Compound	Space group	Case	Method	Remark	Result
indium gallium oxide (amorphous, 3 In per 1 Ga)	-	O atom (neighbours In at 2.13 Å (which has 5 O), In at 2.17 Å (6 O), In at 2.33 Å (4 O), In at 2.33 Å (6 O); 2.11 Å from the defect) at an O vacancy holding one H (charge -1; as H on metal; the missing O was bonded to 3 In and 1 Ga; nearest metals In at 1.9 Å, In at 2.0 Å, Ga at 2.1 Å, In at 2.7 Å and Ga at 3.7 Å)	DFT (r2SCAN)	such values missed their lab check; a learned potential made the glass; it may ionize in a larger cell; metals trap two of the electrons, and in HSE06 such forms are almost never as stable as charge +1; the sign means little, as η is near 1	quadrupole coupling C_Q of ¹⁷O -1.63 MHz; field-gradient asymmetry η 0.99
hydroxylated monoclinic ZrO2(-111), with 4.5 bridging OH per nm²	-	band of the Zr-O stretch of OH bonded to Hf and Zr (one mode per cell) at the reacting site after the step O-HfCl3* + H2O → O-HfCl2(OH)* + HCl (earlier: HfCl4 binds at O-H and loses Cl as HCl), 1.3 nm² cell	DFT-PBEsol	not checked against measurements; the product may have lower forms; less sure, as it couples to atoms that were held	infrared intensity (per cell, field normal to the surface) 3.3 km/mol
Cu	Fm-3m	(100) cleavage with Sc replacing Cu atoms at the fracture plane, Sc areal density 3.92 nm⁻², i.e. 1 per 4 in-plane primitive cells, uncharged cell, interlayer spacing 1.79 Å at the cut	PBEsol on rescaled r²SCAN geometries	not checked against measurements	relaxed work of separation (both faces together) 3.26 J/m²
NbC	Fm-3m	vacancy-mediated Y diffusion, on the Nb sublattice, in a pair with one Nb vacancy	DFT (r2SCAN)	not checked against measurements; activation energies built on it missed their lab check	migration barrier (in all three dimensions) 4.80 eV; top of the highest hop in which the guest moves (above the lowest guest-vacancy pair) 4.20 eV
Al(Me-amd)(C2H5)2 adsorbed on Al/Cu-terminated η2-CuAl(001) (axes b < c < a)	-	Me-amd: N,N'-dimethylacetamidinate	rev-vdW-DF2	this method missed its lab check	adsorption energy (negative if bound) -1.89 eV; formation energy (against Al(s), CH4(g), NH3(g) and H2(g)) 4.25 eV
Si0.5Ge0.5(100)-(2×1):Cl with one Cl per dimer atom	-	I atom (in H2ISi; bonded to Si) of reacted SiH2I2 (split into ClH2ISi (with Cl from the slab, with no bond to the surface) and I (on Ge)), surface coverage 0.82 nm⁻²	r²SCAN on r²SCAN+rVV10 geometries	one random arrangement of the alloy; other products may be lower	Bader charge of I (ground state) -0.56 e; Bader charge of I (with the core hole, counting its charge) 0.14 e; adsorbate's gain of Bader electrons with the core hole (which overstates the charge transfer) 0.23
H-terminated Si(001)-(2×1) under +1.5% in-plane strain	-	reaction H* + H* → H2(g) (recombinative desorption; both atoms leave one Si atom) with both atoms from the first of two neighbouring top atoms that aren't dimerised (SiH-H and SiH-H), A = 2.44 nm² per surface cell	HSE06-D3(BJ)//r²SCAN+rVV10	r2SCAN+rVV10 missed its lab check on barriers	activation barrier (largest rise from a minimum to a saddle) 1.99 eV; reverse barrier (largest rise from a minimum to a saddle) 0.14 eV
beta-Ga2O3	C2/m	Ga-site Be (Be_{Ga}), 4-coordinate Ga site, mean Ga–O bond length 1.84 Å, spin-only moments 2 μB (charge +1) and 1 μB (charge 0)	DD-r²SCAN	the same atoms are lower as another defect; the carrier changes its orbital on the way; the host also self-traps holes; from an extrapolated curve; such barriers missed their lab check, and real ones can be far lower	classical capture barrier from the configuration-coordinate curves (hole capture at charge 0) 0.00 eV
C	Fd-3m	N on C's site next to O on C's site, charge -1, Cs symmetry	PBEsol at r²SCAN's lattice	-	mean distance from O to 2 C neighbours (for the defect's O) 1.377 Å; mean distance from N to 3 C neighbours (for the defect's N) 1.445 Å
Ir	Fm-3m	solute element W at the (111)-oriented free surface, tungsten adatom in a threefold fcc hollow of the terrace, coverage of one atom per 8.1 Å of step, on unreconstructed vicinal (332) with terraces of width 12.5 Å and close-packed B steps exposing triangular microfacets	DFT-PBEsol	not checked against measurements; on a coarse k-mesh	energy above its best site as an adatom on the terrace 0.19 eV
anatase TiO2	-	Ti-site Co (Co_{Ti}), charge +1, spin 1, about Cs symmetry, nucleus: Co with 6 O at 1.77 to 1.94 Å, part of the defect and with the most spin	DD-PBE0 on HSE06 geometries	a lower, rearranged state exists	net spin on the atom (in its Voronoi cell) 0.931 electrons
zircon (ZrSiO4)	-	Si-site Ta (Ta_{Si})	DD-RSH-CAM	a charge may not be stable; the carriers may be the host's own; a further charge may be stable; this method missed its lab check	lowest stable charge -5 e